GeC3P in C2/m was studied in r2SCAN+rVV10, where its ρ_calc equals 2.95 g/cm³, its E_compound − E_competing phases equals 219 meV/atom, its atomization energy per atom equals 5.94 eV per atom and its Fermi-level density of states equals 0.01 per eV per atom.
ScZnGa in P63mc was studied in the RPA on formation and cohesion (on PBEsol's orbitals), where its formation energy from exact exchange plus RPA correlation (EXX+RPA) equals -0.57 eV per atom and its RPA atomization energy per atom equals 3.02 eV per atom.